First-principles data

InAl2P3 (P3m1, trigonal), external pressure of 8 GPa | PBE | hole mass (harmonic mean over directions) 0.333 m_e
Al5BN6 (P3m1, trigonal) | HSEsol | computed band gap 5.47 eV
Mg2HgSeTe2 (P3m1) | PBEsol | density 5.136 g/cm³ | mean distance to the nearest neighbour 2.712 Å | lattice constant a 4.470 Å | lattice constant c 10.90 Å | mean distance from the Mg site to its 4 nearest neighbours 2.729 Å
NiAuSn8 (C222, orthorhombic) | PBEsol | lattice constant a 6.400 Å | lattice constant b 11.43 Å | lattice constant c 6.428 Å | density 8.515 g/cm³ | mean distance to the nearest neighbour 2.713 Å | shortest distance from Ni to its first shell of neighbours 2.697 Å